Computed values

iron indium selenide (FeIn₂Se₄) [I4̄2m, tetragonal] by DFT (PBEsol) -> net magnetic moment μ 0.57 μB/atom
NiPt₄ [C2/m, monoclinic] by SOGGA -> net magnetic moment μ 0.28 μB/atom
HfZrTa2Si2, (100) film, about 8 Å thick, with Mo for the outermost Ta by r2SCAN meta-GGA -> net magnetic moment μ 0.17 μB/atom
MnIr5 [Cmmm], (010) surface, 22.7 Å film by DFT (PBEsol) -> net magnetic moment μ 0.30 μB/atom
Co₃Fe₂ [R3̄m, rhombohedral] by WC -> net magnetic moment μ 2.05 μB/atom
MnNi₃ [R3̄m, rhombohedral] by HSE06 hybrid DFT -> net magnetic moment μ 1.49 μB/atom [experiment: MnNi3 (Cu3Au type, Pm-3m): saturation moment per atom 1.1 μB (0 K, ordered state)]
InMnF3 [C2/m], (100) surface, 21.6 Å film by LDA+U (remark: not the ground state) -> net magnetic moment μ 1.00 μB/atom
CoW (112̄0) [R3̄m, rhombohedral], 5.4 Å thick by optB88-vdW -> net magnetic moment μ 0.30 μB/atom